First-principles data

gaseous TeMe(SMe), name: (methanethiolato)(methyl)tellurium by CCSD(T)//ωB97X-D3(BJ) (remark: not checked against measurements) -> IP_vert 8.15 eV, IP_ad 7.70 eV, adiabatic EA 0.59 eV, vertical electron detachment energy of the anion 1.40 eV